Within DFT-r2SCAN, TaReSi in Pnma is found to have a shear modulus of 108 GPa and a Young's modulus of 284 GPa.

Within r²SCAN+rVV10, GaPdNi in Pnma is found to have a shear modulus of 52 GPa and a Young's modulus of 142 GPa.

Al3NiHf5 in P63/mcm was studied in DFT-r2SCAN, where its volume equals 19 Å³ per atom.

Interstitial Se in bixbyite In2O3 in Ia-3 was studied in r²SCAN, against HSE06's band edges, where its defect's donor level, below the conduction-band bottom equals 0.05 eV and its defect's deepest level, from the nearer band edge equals 1.25 eV.